Computed values

Hf$_{3}$Ge$_{2}$ (No. 127), Li atom occupying a Hf lattice site (4-fold site), on 1 of 18 sublattice sites by MACE-MPA-0 (machine-learned potential) → substitution energy 1.2 eV
ordered LaAs$_{0.5}$Sb$_{0.5}$ (No. 12) by HSE06 → theoretical bandgap energy 0.0 eV
Li$_{2}$TlCl$_{3}$, (010) slab, approximately 8 Å thick, indexed in the ordered unit cell, with In on the outermost Tl sites by HSE06 → conduction band minimum below the vacuum level 2.7 eV
PdPb2, (100) film, about 14 Å thick, with Sn for the outermost Pb by r2SCAN+SOC (remark: doubtful) → average DOS within approximately ±0.2 eV of the Fermi level 0.544 states/eV per atom
(001)-oriented Nb$_{2}$VC$_{2}$ surface (No. 12), 11.0 Å slab by HSE06 (remark: doubtful: it includes the strain energy of another functional's geometry) → γ$_{surf}$ 2.8 J m-2
(110)-oriented Ba$_{4}$PtAg$_{2}$ surface (No. 12), 13.5 Å slab by HSE06 (remark: doubtful: it includes the strain energy of another functional's geometry) → γ$_{surf}$ 0.5 J m-2
Cd$_{3}$ZnSe$_{2}$Te$_{2}$ (No. 6), neutral Cd vacancy (site 3 of 3), 32 atoms/cell by r²SCAN → mean outward relaxation of the nearest neighbours around the defect -0.274 Å, maximum host-atom displacement 0.369 Å
(100)-oriented TiAl$_{2}$ surface (No. 59), 7.7 Å slab by r2SCAN+rVV10 → average DOS within approximately ±0.2 eV of the Fermi level 0.801 states/eV per atom